DFT results

Q: What does ωB97M-V//r²SCAN+rVV10 give for the etch step (*O)3Si(OH) + HF(g) + H2O(g) → (*O)2SiF(OH) + *OH + H2O(g) (HF breaking the Si-O back bond, with H2O as the proton's relay) on amorphous SiO2 with 4.1 OH per nm² (at a site where one Si atom starts bonded to O at 1.59, O at 1.61, O at 1.64, O at 1.65 Å, 1.45 nm² cell) (remark: not checked against measurements; one patch of a glass that a learned potential made; one site of one small amorphous model; the surface is metastable, as it has a lower form)?
A: The co-adsorption energy of both molecules before reaction (negative if bound) is -1.28 eV, the energy change of reaction, separated reactants to products after desorption is -1.08 eV, the most favorable ΔEr among the sites examined, with reactants and products both at infinite separation is -1.39 eV and the ΔE from separated reactants to adsorbed products, prior to desorption is -1.82 eV.